UNi4Al (F-43m): theory against experiment

Lattice constant a
- experiment: 6.81 Å (UNi5 type (AuBe5 type), cubic, X-ray diffraction)
- calculated, r2SCAN: 6.816 Å
- calculated, PBEsol: 6.788 Å